Simulation summary

compound & space group & case & functional & remark & result & measured \\
\hline
tetragonal Ti2MoGa2 & P4/mbm, No. 127 & - & PET-OMat-S (machine-learned potential) & - & softest optical mode frequency at q = 0 (negative if unstable) 40.11 1/cm & - \\
rhombohedral LiOsP2O6 & R3m, No. 160 & - & SevenNet-0 (machine-learned potential) & - & softest optical mode frequency at q = 0 (negative if unstable) -35.09 1/cm & - \\
tetragonal MgLi2SiS4 & I-42m, No. 121 & - & LDA & - & softest optical mode frequency at q = 0 (negative if unstable) 102.5 1/cm & - \\
monoclinic In5GaP6 & C2/m, No. 12 & - & PET-MAD-S 1.6 (machine-learned potential) & - & softest optical mode frequency at q = 0 (negative if unstable) -151.4 1/cm & - \\
CsCl-type RuGa & - & biaxially strained by +1.5% in the (001) plane & PET-OMAD-S (machine-learned potential) & - & softest optical mode frequency at q = 0 (negative if unstable) 209.6 1/cm & - \\
orthorhombic CuAsTe & Pbcn, No. 60 & - & PET-OMat-S (machine-learned potential) & - & softest optical mode frequency at q = 0 (negative if unstable) 21.05 1/cm & - \\
monoclinic AuAg2S2 & C2/m, No. 12 & - & PET-OMat-S (machine-learned potential) & doubtful: it relaxed to a cell whose proportions differ from the given one's by over 8% & softest optical mode frequency at q = 0 (negative if unstable) 24.29 1/cm & - \\
orthorhombic Mg2AlSi2 & Immm, No. 71 & - & PBEsol & - & softest optical mode frequency at q = 0 (negative if unstable) 116.2 1/cm & - \\
tetragonal TlAlPAs & I4_1md, No. 109 & - & PET-MAD-S 1.6 (machine-learned potential) & - & softest optical mode frequency at q = 0 (negative if unstable) -105.1 1/cm & - \\
hexagonal CsKPdSi2 & P-6m2, No. 187 & - & vdW-DF-C09 & - & softest optical mode frequency at q = 0 (negative if unstable) 25.23 1/cm & - \\
monoclinic C7H3F2N & P2_1/m, No. 11 & pressure: 3 GPa & r2SCAN+D3(BJ) & - & softest optical mode frequency at q = 0 (negative if unstable) 49.45 1/cm & - \\
anatase titania & - & biaxially strained by -1% in the (001) plane & PBEsol & - & softest optical mode frequency at q = 0 (negative if unstable) 154.7 1/cm; direction-averaged optical dielectric constant 6.672; static refractive index n(0) averaged over directions 2.583; optical anisotropy Δn (n_e − n_o) -0.121 & unstrained TiO2 (anatase, I41/amd): electronic permittivity 6.25 (single crystal, from square of refractive index), refractive index 2.52, size of the birefringence 0.073 (at 589 nm, uniaxial negative) \\
LiCaBN2 & I-4m2 & - & PET-OMAD-S (machine-learned potential) & - & softest optical mode frequency at q = 0 (negative if unstable) 112.1 1/cm & - \\
triclinic RbGaBr6 & P1, No. 1 & - & PBEsol & - & softest optical mode frequency at q = 0 (negative if unstable) 17.60 1/cm & - \\
tetragonal BeAg2F4 & I-42m, No. 121 & - & PET-MAD-S 1.6 (machine-learned potential) & - & softest optical mode frequency at q = 0 (negative if unstable) -39.39 1/cm & - \\
monoclinic AgZn2GaS2Se2 & Cm, No. 8 & - & SevenNet-0+D3(BJ) (machine-learned potential) & - & softest optical mode frequency at q = 0 (negative if unstable) 36.09 1/cm & - \\
orthorhombic Ga5NP4 & Imm2, No. 44 & - & PET-OMat-S (machine-learned potential) & - & softest optical mode frequency at q = 0 (negative if unstable) 80.67 1/cm & - \\
orthorhombic InCuGeS3 & Ama2, No. 40 & - & PET-OMat-S (machine-learned potential) & - & softest optical mode frequency at q = 0 (negative if unstable) 25.94 1/cm & - \\
Sr2CoAl2O6 & C2/m & - & PET-OMat-S (machine-learned potential) & - & softest optical mode frequency at q = 0 (negative if unstable) -84.99 1/cm & - \\
monoclinic MgAlInS2Te2 & C2, No. 5 & - & PET-MAD-S 1.6 (machine-learned potential) & - & softest optical mode frequency at q = 0 (negative if unstable) 56.82 1/cm & - \\
tetragonal V4Nb5 & I4/mmm, No. 139 & - & PET-OMat-S (machine-learned potential) & - & softest optical mode frequency at q = 0 (negative if unstable) 89.80 1/cm & - \\
tetragonal TiW4 & I4/m, No. 87 & - & PET-OMat-S (machine-learned potential) & - & softest optical mode frequency at q = 0 (negative if unstable) 147.2 1/cm & - \\
rhombohedral Li3AgCl4 & R3m, No. 160 & - & WC & - & softest optical mode frequency at q = 0 (negative if unstable) 10.69 1/cm & - \\
tetragonal MnCo4Ge6 & I-42m, No. 121 & - & SevenNet-l3i5 (machine-learned potential) & - & softest optical mode frequency at q = 0 (negative if unstable) 72.54 1/cm & - \\